Calculated properties

RuRhNi3 (space group Cm, no. 8) was studied in r²SCAN+rVV10, where its density of states within about 0.4 eV of the Fermi level equals 1.395 states/eV per atom.

CoIn5 (space group I4/mcm, no. 140) was studied in WC, where its density of states within about 0.4 eV of the Fermi level equals 0.530 states/eV per atom.

Within GGA-PBEsol, a neutral iron vacancy (V_Fe) (next to 4 Fe and 4 Mn) in MnFe3Co (space group I4mm, no. 107) (25 atoms per supercell) is found to have a density of states within about 0.4 eV of the Fermi level of 1.078 states/eV per atom, a spin polarisation near the Fermi level of 14.79 %, a net spin moment of the cell of 48.93 μB and a largest spin moment on one atom of 2.700 μB.

Sulfur replacing boron (S_B) (site 3 of 3) in hP12-WB2 (space group P6_3/mmc, no. 194) (substitution level 1/32) was studied in HSE, where its density of states within about 0.4 eV of the Fermi level equals 0.212 states/eV per atom.

A neutral O interstitial in La2AgCu3As4 (space group P-4m2) (30-atom cell) was studied in r²SCAN+D3(BJ)-ATM, where its density of states within about 0.4 eV of the Fermi level equals 0.193 states/eV per atom.

ThSi2-type YSi2 was studied in optB88-vdW, where its density of states within about 0.4 eV of the Fermi level equals 0.446 states/eV per atom.

Within vdW-DF2, a neutral P vacancy in BaAg6P2 (space group P4/mmm) (36-atom cell) is found to have a density of states within about 0.4 eV of the Fermi level of 0.249 states/eV per atom.

Within r²SCAN, a neutral Ta-on-Ru antisite (site 2 of 3) in Ti2Ta2Ru3Cu (space group R3m) (32-atom cell) is found to have a density of states within about 0.4 eV of the Fermi level of 0.535 states/eV per atom.

A neutral rhodium-on-palladium antisite (Rh_Pd) in RuRh6Pd (space group P4/mmm, no. 123) (32 atoms per supercell) was studied in r²SCAN, where its density of states within about 0.4 eV of the Fermi level equals 1.207 states/eV per atom.

Within GGA-PBEsol, arsenic replacing indium (As_In) in Cu3Au-type Pt3In (As doping level: 12.5%) is found to have a density of states within about 0.4 eV of the Fermi level of 0.621 states/eV per atom.

Within GGA-PBEsol, a neutral selenium-on-phosphorus antisite (Se_P) in Cu3PSe4 (space group P-43m, no. 215) (32 atoms per supercell) is found to have a density of states within about 0.4 eV of the Fermi level of 0.406 states/eV per atom.

Pt8ZrSn7 (space group P-6m2, no. 187) (widely separated impurity pair) was studied in r²SCAN, where its density of states within about 0.4 eV of the Fermi level equals 0.403 states/eV per atom and its interaction energy of the pair (negative for attraction) equals 0.472 eV.

Within AM05, Pt2PdAu9 (space group P4/mmm, no. 123) is found to have a density of states within about 0.4 eV of the Fermi level of 0.465 states/eV per atom.

Within DFT-LDA, hafnium replacing titanium (Hf_Ti) in Ti2PtCuAl2 (space group P-6m2, no. 187) (substitution level 1/16) (remark: doubtful: the cells may differ in a second way, such as a distortion that only some of them made, so their differences needn't come from the stated change) is found to have a density of states within about 0.4 eV of the Fermi level of 0.723 states/eV per atom.

Within r²SCAN, tantalum replacing tungsten (Ta_W) in W2Rh9Ga (space group P4/mmm, no. 123) (substitution level 1/8) is found to have a density of states within about 0.4 eV of the Fermi level of 0.652 states/eV per atom.

Within optB88-vdW, a neutral F interstitial in CsLiHgF6 (space group P312) (27-atom cell) (remark: doubtful: the cells may differ in a second way, such as a distortion that only some of them made, so their differences needn't come from the stated change) is found to have a density of states within about 0.4 eV of the Fermi level of 0.407 states/eV per atom.

Within r²SCAN, the neutral zinc self-interstitial (Zn_i) in Ba2Pt3Zn6 (space group P31m, no. 157) (33 atoms per supercell) is found to have a density of states within about 0.4 eV of the Fermi level of 0.371 states/eV per atom.

Within vdW-DF3-opt2, ordered ZrTe1.5Se0.5 (space group Cm, no. 8) is found to have a density of states within about 0.4 eV of the Fermi level of 0.305 states/eV per atom and an energy of mixing from ZrTe2 and ZrSe2 in the C2/m structure of -8.516 meV/atom.

Within r²SCAN, fluorine replacing nitrogen (F_N) (site 1 of 2) in Ti4CN3 (space group Cmmm, no. 65) (F doping level: 16.7%) is found to have a density of states within about 0.4 eV of the Fermi level of 0.333 states/eV per atom.

W substituting for Ti in Zr5Ti2N7 (space group R-3m) (16.7% W) was studied in GGA-PBEsol, where its density of states within about 0.4 eV of the Fermi level equals 0.358 states/eV per atom.

Ta3Nb4CN6 (space group I4mm, no. 107) was studied in GGA-PBEsol, where its density of states within about 0.4 eV of the Fermi level equals 0.406 states/eV per atom.

Carbon replacing phosphorus (C_P) in Nb5B2P (space group Fmmm, no. 69) (substitution level 1/4) was studied in GGA-PBEsol (remark: doubtful: the average over energy may be far from the value at the Fermi level itself, and can even change the other way), where its density of states within about 0.4 eV of the Fermi level equals 0.306 states/eV per atom.

Y5NiSe4 (space group I4/m, no. 87) was studied in rVV10, where its density of states within about 0.4 eV of the Fermi level equals 0.642 states/eV per atom.

A neutral tantalum vacancy (V_Ta) (site 1 of 3) in Ta3MoAs3P (space group Cm, no. 8) (24 atoms per supercell) was studied in GGA-PBEsol, where its density of states within about 0.4 eV of the Fermi level equals 0.354 states/eV per atom.

La3Al2 (space group P4/mbm, no. 127) was studied in r²SCAN, where its density of states within about 0.4 eV of the Fermi level equals 1.128 states/eV per atom.

Within rev-vdW-DF2, germanium replacing gallium (Ge_Ga) (12-fold site) in SrCoGa5 (space group P4/mmm, no. 123) (substitution level 1/20) is found to have a density of states within about 0.4 eV of the Fermi level of 0.408 states/eV per atom.

Zr5Sb3S (space group P-31m, no. 162) was studied in vdW-DF-C09, where its density of states within about 0.4 eV of the Fermi level equals 0.555 states/eV per atom.

La6CN2O3 (space group C2/m, no. 12) was studied in WC, where its density of states within about 0.4 eV of the Fermi level equals 0.258 states/eV per atom.

La2Sb (space group P4/nmm, no. 129) was studied in TPSS, where its density of states within about 0.4 eV of the Fermi level equals 1.177 states/eV per atom.

A neutral H interstitial in CoPt4Ni3Si4 (space group Pm) (24-atom cell) was studied in optB88-vdW, where its density of states within about 0.4 eV of the Fermi level equals 0.262 states/eV per atom.

Within GGA-PBEsol, TiNbCo6 (space group P-6m2, no. 187) is found to have a density of states within about 0.4 eV of the Fermi level of 1.359 states/eV per atom.

Within r²SCAN+SOC, a neutral hafnium vacancy (V_Hf) (next to 4 C and 2 N) in HfZrCN (space group I-4m2, no. 119) (32 atoms per supercell) is found to have a density of states within about 0.4 eV of the Fermi level of 0.220 states/eV per atom.